Simulation summary

Compound & Symmetry & System & Method & Computed smallest direct gap [eV] \\
\hline
Cs2HgF4 & I4/mmm & at 2 GPa & HSE06@PBE & 5.370 \\
Pb2SO5 & C2/m & - & HSE06@PBE & 4.502 \\